Simulation summary

Within r²SCAN+rVV10//rev-vdW-DF2, CH<sub>3</sub>C(O)CHC(CH<sub>2</sub>)O adsorbed on the Al-terminated θ-CuAl<sub>2</sub>(001) surface (remark: the same calculation in rev-vdW-DF2 missed its lab check) is found to have a formation energy E<sub>f</sub> with respect to gaseous CH<sub>4</sub>, H<sub>2</sub>O and H<sub>2</sub> of 3.18 eV.
Ru(cyclo[C(CHCH3)CHCHCHCHCH])(chd) adsorbed on Ru(0001) (chd: 1,3-cyclohexadiene) was studied in r²SCAN+rVV10//rev-vdW-DF2 (remark: the same calculation in rev-vdW-DF2 missed its lab check), where its formation energy with Ru(s), CH<sub>4</sub>(g) and H<sub>2</sub>(g) as reference states equals 12.07 eV.
CH2C(C)O adsorbed on Mo(111) was studied in rev-vdW-DF2 (remark: this method missed its lab check), where its formation energy E<sub>f</sub> with respect to gaseous CH<sub>4</sub>, H<sub>2</sub>O and H<sub>2</sub> equals 1.77 eV.
CH<sub>3</sub>C(ads) on NiAl(110) with Al/Ni termination was studied in optB88-vdW//rev-vdW-DF2 (remark: the same calculation in rev-vdW-DF2 missed its lab check), where its formation energy relative to CH<sub>4</sub>(g) and H<sub>2</sub>(g) equals 2.09 eV.
Within rev-vdW-DF2, SiHCH3 adsorbed on Si-terminated TaSi2(10-12) (remark: this method missed its lab check; the surface itself rearranges) is found to have a formation energy E<sub>f</sub> with respect to gaseous CH<sub>4</sub>, SiH<sub>4</sub> and H<sub>2</sub> of -0.80 eV.
Within r²SCAN+rVV10//rev-vdW-DF2, PH<sub>2</sub>(ads) on CoSi(100) with Co/Si termination (remark: the same calculation in rev-vdW-DF2 missed its lab check; the slab's lower magnetic state isn't used) is found to have a formation energy relative to PH<sub>3</sub>(g) and H<sub>2</sub>(g) of -1.41 eV.
Cu(111) with adsorbed CF<sub>3</sub>C(O)CC(O)O was studied in RPBE//rev-vdW-DF2 (remark: the same calculation in rev-vdW-DF2 missed its lab check), where its formation energy ΔE<sub>f</sub> with respect to gaseous H<sub>2</sub>O, CH<sub>4</sub>, HF and H<sub>2</sub> equals 10.79 eV.
HCOO adsorbed on Ir(111) precovered with 13.6 F per nm² (1.03 nm² cell) was studied in rev-vdW-DF2 (remark: this method missed its lab check on clean surfaces), where its formation energy E<sub>f</sub> with respect to gaseous H<sub>2</sub>O, CH<sub>4</sub> and H<sub>2</sub> equals 0.44 eV and its ΔΔE_ads vs. clean surface (positive = weaker binding) equals -0.67 eV.
Within optB88-vdW//rev-vdW-DF2, the C(C)CCHCHCH ring adsorbed on Rh(111) (remark: the same calculation in rev-vdW-DF2 missed its lab check) is found to have a formation energy relative to CH<sub>4</sub>(g) and H<sub>2</sub>(g) of 6.86 eV.
Within HISS, an O-vacancy defect near the Al<sub>2</sub>O<sub>3</sub>–4H-SiC(0001) interface (4.8 Å into the amorphous Al2O3 from interface 1, the Si face, (0001), of 4H-SiC against Al2O3, at a site bonded to 4 Al, Fermi level at the VBM of 4H-SiC, against O2 molecules) (remark: one site in one model; not checked against measurements) is found to have a formation energy, charge state +1 of 5.33 eV and a formation energy, charge state 0 of 7.15 eV.
Within rev-vdW-DF2, SiClN(CH<sub>3</sub>)<sub>2</sub>(ads) on Si-terminated MoSi<sub>2</sub>(112), tetragonal phase (remark: this method missed its lab check) is found to have a formation energy, gas references CH<sub>4</sub>, NH<sub>3</sub>, SiH<sub>4</sub>, HCl and H<sub>2</sub> of -0.53 eV.
nitrogen vacancy near the Si<sub>3</sub>N<sub>4</sub>/Si(001) interface (2.4 Å into the amorphous Si3N4 from interface 1, at a site bonded to 3 Si, Fermi level at the VBM of Si, against N2 molecules) was studied in HISS (remark: one site in one model; not checked against measurements), where its formation energy, charge state 0 equals 4.79 eV and its formation energy, charge state -1 equals 5.27 eV.